DFT results

Compound; Symmetry; Case; Functional; Median group speed of heat-carrying modes in the direction of best heat conduction [km s⁻¹]; Median τ of heat-carrying phonons along the κ_max direction [ps]
trigonal CaGeIrO₆; P-31c; at 300 K; r²SCAN; 2.6; 14